{"compound": "monoclinic KTl2TaO4 (potassium thallium tantalum oxide)", "space_group": "#8", "system": "-1.5% equibiaxial strain in (001)", "method": "DFT-r2SCAN", "volume [Å³ per atom]": 20.8}